Within HSE06 (partly with r²SCAN force constants) + T-matrix and Boltzmann transport, Be on Si's site in 4H-SiC [P63mc] (4H polytype, hexagonal (h) Si site, charge -2, no free-carrier scattering, 1e20 defects/cm³, averaged over directions) (remark: the same calculation in r2SCAN missed its lab check on dopants that give free carriers; the defect's scattering is probably a little low; the change in the bonds probably reaches beyond the atoms calculated) is found to have a lattice thermal conductivity at 200 K of 705 W/(m K), a lattice thermal conductivity at 400 K of 245 W/(m K) and a lattice thermal conductivity at 600 K of 150 W/(m K).